crystal, symmetry, case, theory, remark, result, observed
YPd3Au4, I4/mmm, "(100) surface, 6.1 Å film", r2SCAN meta-GGA, doubtful, mean density of states in a window of roughly ±0.2 eV centred on EF 0.347 states/eV per atom, -
Ta3WCo8, P3m1, "Ti substituting for Ta (next to 12 Co, 1 Ta and 3 W), 1 in 9", HSE06 hybrid DFT, -, substitutional energy -0.10 eV, -
Ru1 Ta8, "I4/mmm, no. 139", "(110) slab, 13.8 Å film", PET-OMAD-S (machine-learned potential), -, γ_surf 2.77 J/m2, -
Co2 Fe1 Zr1, "C2/m, no. 12", -, r2SCAN+rVV10, -, mean density of states in a window of roughly ±0.4 eV centred on EF 0.864 states/eV per atom; spin polarization near the Fermi level -38.70 %; maximum site-projected spin moment 2.785 Bohr magnetons, -
In1 Nb1 O3, "R3̄, no. 148", -, DFT-LDA, -, calculated band gap Eg 0.63 eV, -
H2 S2 Se1 Th2, "R3̄m, no. 166", "2D slab, 2 layers", r2SCAN+D3(BJ), -, hole effective mass mh* harmonically averaged over directions 1.010 m₀, -
Fe5 Sc1 Ta4, "P4/mmm, no. 123", -, r2SCAN meta-GGA, -, magnetization M 0.33 μB/atom, -
H1 K1 S1, "Pmc2₁, no. 26", "Se_S (site 2 of 2), 1 in 8", DFT (PBEsol), -, unit cell dimension a 8.487 Å; cell parameter along the b axis 4.621 Å; length of lattice vector c 9.350 Å; average distance from the dopant site to its nearest neighbor 1.487 Å; relative change in mean atomic volume 1.369 %, -
Ag1 Bi1 Sn1, "R3̄m, no. 166", "(112̄0) slab, 6.7 Å film", DFT (PBEsol), doubtful, mean density of states in a window of roughly ±0.2 eV centred on EF 0.440 states/eV per atom, -
Ti3Ru2, P4/mmm, "neutral Ti-on-Ru antisite (site 2 of 2), 40-atom cell", r2SCAN+SOC, -, mean density of states in a window of roughly ±0.4 eV centred on EF 0.648 states/eV per atom, -
Br6 Li2 Rb1 Sb1, "R3̄, no. 148", "(101̄0) slab, 7.9 Å film", MACE-MPA-0 (machine-learned potential), -, γ_surf 0.09 J/m2, -
Al11 Ti5, "P4mm, no. 99", "neutral V_Ti (site 4 of 5), 32-atom cell", TM, -, mean density of states in a window of roughly ±0.4 eV centred on EF 0.459 states/eV per atom, -
N6 Nb1 Ti1 Zr4, "P3m1, no. 156", "neutral V_Ti, 48-atom cell, from the pure elements", HSE06 hybrid DFT, doubtful: it includes the strain energy of another functional's geometry, E_form 2.71 eV, -
Al4 Ga4 N1 P7, "P1, no. 1", "Pb_Ga (site 3 of 4), 1 in 8", r2SCAN meta-GGA, -, unit cell dimension a 3.853 Å; cell parameter along the b axis 6.587 Å; length of lattice vector c 12.58 Å; average distance from the impurity site to the 4 nearest atoms 2.587 Å; relative change in mean atomic volume 2.777 %, -
Ag1 Ca2 Ga1 N1, "P2₁/m, no. 11", "(010) slab, 7.2 Å film", r2SCAN meta-GGA, -, mean NN distance 2.217 Å; film thickness t from the outermost nuclear positions 5.815 Å; shortest interatomic distance d_min 1.857 Å, -
MgHfPt2Sb2, I-42d, -, PET-MAD-S 1.6 (machine-learned potential), -, softest optical mode frequency at q = 0 (negative if unstable) 66.96 1/cm, -
ordered Mg₀.₂₅Cd₀.₇₅S₀.₂₅Se₀.₇₅, "Pm, no. 6", -, DFT-LDA, doubtful: it includes the strain energy of another functional's geometry, ΔEf -0.72 eV/atom, -
Ca3 Pt4 Zn7, "P1̄, no. 2", "Mg_Zn (next to 3 Pt and 5 Zn), 1 in 14", HISS, -, mean density of states in a window of roughly ±0.4 eV centred on EF 0.310 states/eV per atom, -
Ge1 Pb4 Te5, "C2/m, no. 12", "neutral V_Te (site 2 of 3), 30-atom cell, from the pure elements", r2SCAN meta-GGA, -, E_form 2.25 eV, -
Ni1 Ru1 Si1, "Pnma, no. 62", -, MACE-MPA-0 (machine-learned potential), -, softest optical mode frequency at q = 0 (negative if unstable) 120.3 1/cm, -
Co3 Mn4 Rh1, "I4/mmm, no. 139", -, AM05, -, mean density of states in a window of roughly ±0.2 eV centred on EF 0.797 states/eV per atom; spin polarization near the Fermi level 80.08 %; maximum site-projected spin moment 2.884 Bohr magnetons, -
Bi1 Sb5 Te8, "Immm, no. 71", -, AM05, -, calculated band gap Eg 0.00 eV, -
Al2 As5 B1 In2, "R3m, no. 160", "neutral V_In (site 1 of 2), 40-atom cell", r2SCAN meta-GGA, "doubtful: the moment doesn't fit the electron count, so bands are partly filled on this k-mesh", calculated ε(lowest unoccupied) − ε(highest occupied) 0.000 eV, -
pyrochlore Y₂V₂O₇, -, "Hf_V, 1 in 8", r2SCAN meta-GGA, -, unit cell dimension a 10.05 Å; average distance from the impurity site to the 6 nearest atoms 2.059 Å; relative change in mean atomic volume 1.770 %, -
Ag1 W6, -, "(110)-oriented film, about 8 Å thick ({521} on the underlying cubic axes), with Ta for the outermost W", DFT (PBEsol), -, vacuum work function 3.83 eV, -
MoO3-II, P21/m, "Cd substituting for Mo, 1 in 8", RS-DDH, -, calculated ε(lowest unoccupied) − ε(highest occupied) 2.240 eV; total spin magnetic moment of the cell 4 Bohr magnetons; maximum site-projected spin moment 1.688 Bohr magnetons, -
Ce1 Ni2 Si2, "I4/mmm, no. 139", "neutral V_Si, 25-atom cell", HSE06 hybrid DFT, -, mean density of states in a window of roughly ±0.4 eV centred on EF 0.585 states/eV per atom, -
Ca3La2, R-3m, "neutral Ca vacancy (next to 9 Ca and 3 La), 35-atom cell, Ca-rich", r2SCAN+rVV10, -, E_form 1.32 eV, -
MgCeSn2, I-42m, -, TASK, -, mean density of states in a window of roughly ±0.4 eV centred on EF 0.652 states/eV per atom; spin polarization near the Fermi level 72.84 %; maximum site-projected spin moment 0.941 Bohr magnetons, -
Au1 Sn4, "I4₁/a, no. 88", "(110) slab, 4.4 Å film", DFT (PBEsol), -, calculated band gap Eg 0.00 eV, -
Au3 Cu2, "Immm, no. 71", "(001) slab, 15.0 Å film", r2SCAN meta-GGA, -, γ_surf 1.13 J/m2, Cu0.4Au0.6 (alloy): mean surface energy 0.91 J/m² (1123 K)
C2 Nb4 P1 Zn1, "P6̄m2, no. 187", "Ga_Zn, 1 in 4", r2SCAN meta-GGA, -, mean density of states in a window of roughly ±0.4 eV centred on EF 0.338 states/eV per atom, -